Simulation summary

According to r²SCAN+U, double perovskite Y2NiMnO6 has an E_f of -2.87 eV atom⁻¹.

According to r²SCAN+rVV10, Sr2CuGa (R3m) has an E_f of -0.26 eV atom⁻¹.